Computed values

Q: What does rev-vdW-DF2 give for Cl$_{\mathrm{S}}$ (next to 2 Pd and 1 Pt) in PtPdTe$_{2}$S$_{2}$ (space group Pm) (1-in-8 replacement)?
A: The electronic DOS in a window of about ±0.4 eV centered on the Fermi energy is 0.397 states/eV per atom.

Task: estimate the DFT (PBE) result for Zr$_{3}$WO$_{8}$ (space group P1) (remark: doubtful).
Answer: electronic DOS in a window of about ±0.4 eV centered on the Fermi energy 0.391 states/eV per atom